Calculated properties

SnLa$_{2}$Sb (R$\bar{3}$m, No. 166) by DFT (r2SCAN) -> net magnetic moment 0.00 μB per atom
Sc$_{5}$As$_{3}$ (Pnma, No. 62) by r²SCAN+rVV10 -> formation energy -1.27 eV per atom
Ag$_{16}$Y$_{15}$SbSe$_{32}$ (P1, No. 1) by DFT-PBEsol -> density 6.24 g/cm³, energy above competing phases 33 meV/atom
tetragonal dimanganese boride (I4/mcm, No. 140), (211) face by DFT (r2SCAN) (remark: on (211)) -> barrier to splitting gaseous H2O in r2SCAN 0.00 eV
ZnSrPF (P4/nmm, No. 129) by r²SCAN+rVV10 -> formation energy -2.15 eV per atom
BeCd$_{2}$O$_{3}$ (Cmc2$_{1}$, No. 36), (310) face by DFT (r2SCAN) -> surface energy 0.91 J/m²
Ca$_{2}$TlCl$_{5}$ (Cmcm, No. 63) by hybrid DFT (HSE06) -> computed least direct gap 5.79 eV
Sc$_{4}$SrO$_{6}$ (Cmcm, No. 63) by DFT (r2SCAN) -> formation energy -3.43 eV per atom
SnLa$_{3}$O$_{6}$ (R$\bar{3}$, No. 148), Na$_\text{La}$ by r²SCAN, against HSE06's band edges -> defect's acceptor level, above the valence-band top 1.66 eV, defect's deepest level, from the nearer band edge 1.65 eV
AlAg$_{2}$BSe$_{4}$ (I$\bar{4}$, No. 82) by G0W0@r²SCAN (with r²SCAN's spin-orbit coupling added) -> computed least direct gap by G0W0 with spin-orbit coupling 2.60 eV, computed excess of the least direct gap over the band gap by G0W0 with spin-orbit coupling 0.00 eV
Sn$_{3}$Ca$_{2}$O$_{8}$ (C2/m, No. 12), ion: O, by: vacancy, directions: 1 by r²SCAN (on a learned potential's structures, which DFT didn't relax again where its forces were small, with any size correction from that potential's own relaxations) -> migration barrier for O by vacancies along the easiest path 0.95 eV
ordered Cu$_{2}$Sn$_{0.75}$Ge$_{0.25}$S$_{3}$ (P1, No. 1) by B3LYP -> density 4.34 g/cm³, energy above competing phases 3 meV/atom